Simulation summary

Crystal	Space group	Theory	Calculated onset–gap separation (E_onset − E_gap) [eV]	Threshold energy for direct absorption of 10 per micrometer [eV]	Absorption coefficient at 589 nm from direct transitions [per μm]	Theoretical maximum power conversion efficiency of a 0.5 μm thick solar cell from direct absorption [%]
Cu6OF11	P1, #1	r2SCAN shifted to the HSE06 gap	0.22	2.29	0.00	16.7
CaV4O10	Pmm2, #25	r2SCAN+U shifted to the HSE06 gap	0.04	4.17	2.3	10.6